Calculated properties

* Sr2BN2F in Pnma, Si on B's site, in the growth that favours it most: r²SCAN with HSE06 band edges defect formation energy ΔH_D,q (q = +1, E_F = E_V) 1.38 eV, defect formation energy ΔH_D,q (q = 0, E_F = E_V) 2.61 eV, defect formation energy ΔH_D,q (q = -1, E_F = E_V) 4.54 eV, defect formation energy ΔH_D,q (q = -2, E_F = E_V) 8.32 eV, defect formation energy ΔH_D,q (q = -3, E_F = E_V) 12.71 eV
* TiAs2O7 in C2/c, #15, missing Ti atom (v_Ti), defect formation energy minimized over growth conditions: r²SCAN with HSE06 band edges (remark: further charges may be stable) defect formation energy ΔH_D,q (q = -4, E_F = E_V) 17.63 eV